According to r²SCANh, Li5Lu5Mg2O12 (P42/nmc) has a calculated band gap of 5.55 eV. According to r²SCAN, Sr14Al8Ge3 (R-3) has a net moment of 0.00 μB/atom. According to GGA-PBE, rhombohedral potassium iodate has an energy of formation of -0.92 eV/atom. As measured, KIO3 (P1) has a formation enthalpy of -501.4 kJ/mol (298 K). According to r²SCAN, TaCoB2 (Pnma) has a net moment of 0.00 μB/atom. At the HSEsol level, K2PdP2 (Cmcm) shows a calculated band gap of 1.80 eV. At the r²SCAN level, magnesium perchlorate (P2_1/c) shows a net moment of 0.00 μB/atom. At the r²SCAN level, tricobalt phosphide (I-4) shows a volume that the moments add of 3.83 % and a magnetic deformation of 0.97 %. According to r²SCAN+rVV10, Mg3W2Cl12 (P-31m) has a volume of 22.5 Å³/atom.